We ran WC on Y2BiSbO6 (space group R3, No. 146) (remark: doubtful: it includes the strain energy of another functional's geometry) and found that its alloy formation enthalpy from the R3c parent compounds YBiO3 and YSbO3 is 21.83 meV per atom.